The reaction [I]* + Ru(EtCp)2 → EtCp* + [I]Ru(EtCp) (Ru(EtCp)2 = bis(ethylcyclopentadienyl)ruthenium) at a full inhibitor layer of iodoethane (bound by EtI → C2H5* + I*; 2.7 per nm²), less one molecule per cell, on Cu(111) (clean surface) (simulation cell cross-section 1.48 nm²) was studied in r2SCAN+rVV10 (remark: an unconfirmed saddle), where its Bader charge of the reacting Cu atom at the transition state equals 0.10 e, its Bader charge of the reacting I atom at the transition state equals -0.35 e and its Bader charge of the reacting Ru atom at the transition state equals 0.66 e.